Calculated properties

With PBEsol, we obtain for CoYSi2 (space group Cmcm) (remark: not checked against measurements) a Fermi surface area summed over both spins of 24.7 Å⁻², a mean Fermi velocity of 5.44 ×10⁵ m/s and a density of states at the Fermi level of 0.466 states/(eV atom).
With LAK, we obtain for Pd2In (space group Pnma) (remark: not checked against measurements) a Fermi surface area summed over both spins of 24.2 Å⁻², a mean Fermi velocity of 7.68 ×10⁵ m/s and a density of states at the Fermi level of 0.387 states/(eV atom).
Calculations on LuCu2 (space group Imma) with PBEsol (remark: not checked against measurements) yield a Fermi surface area summed over both spins of 25.5 Å⁻², a mean Fermi velocity of 5.83 ×10⁵ m/s and a density of states at the Fermi level of 0.510 states/(eV atom).